Computed values

Crystal	Symmetry	Method	Formation energy [eV per atom]
Rb2NaCuCl6	Fm-3m	r2SCAN+rVV10	-1.62
tetragonal Cr2TeO6	P42/mnm	DFT (r2SCAN)	-1.89
rhombohedral La7As8	R-3	DFT (r2SCAN)	-1.54
Pb5Mn2O9	Cm	r2SCAN+U	-1.40